Calculated properties

Calculations on NH2NH adsorbed on the Ir (100) facet with RPBE//rev-vdW-DF2 (remark: the same calculation in rev-vdW-DF2 missed its lab check) yield a formation energy ΔE_f with respect to gaseous NH3 and H2 of 1.23 eV.